DFT results

With RS-DDH, we obtain for Sn-site Cu (site 2 of 5) in Sn₇ZnO₈ [No. 38] (1 of 14 replaced) a calculated largest energy gap near the Fermi level of 1.550 eV, a calculated ε(lowest unoccupied) − ε(highest occupied) of 1.550 eV, a total spin moment ms of the cell of 1 μB and a maximum local spin moment of 0.694 μB.